Calculated properties

compound; space group; case; method; remark; result
CoPdNi2; P-6m2; Cu substituting for Pd, 1 in 9; MACE-MPA-0 (machine-learned potential); -; energy of substitution -0.24 eV
HfZrCN; I-4m2, #119; neutral N vacancy, relative to the pure elements, supercell of 32 atoms; GAM; doubtful: it includes the strain energy of another functional's geometry; formation energy 2.06 eV
TiNi6Ge; P4/mmm, #123; neutral Ge vacancy, 32-atom host supercell; r²SCAN; -; "mean outward relaxation of the nearest neighbours around the defect -0.032 Å; largest displacement of a host atom 0.040 Å"
Co4NiCu; P3m1, #156; Fe-on-Co substitution (site 4 of 8), 4.17% Fe substitution; GGA-PBEsol; -; "N(E) within ~0.4 eV of EF 0.943 states/eV per atom; spin polarization ratio near the Fermi energy -53.52 %; M_tot per cell 43 μB; largest on-site spin moment 2.423 μB"